crystal & space group & case & method & result \\
\hline
tetragonal InGa2AsBi2 & No. 119 & constrained to the InGa2AsSb2 lattice & GGA-PBEsol & density of states within about 0.2 eV of the Fermi energy 0.096 states/eV per atom \\
MnCoAl & P4/nmm & - & WC & density of states within about 0.2 eV of the Fermi energy 0.830 states/eV per atom; spin polarization P close to the Fermi level -31.84 %; largest local magnetic moment (spin contribution) 1.361 Bohr magnetons \\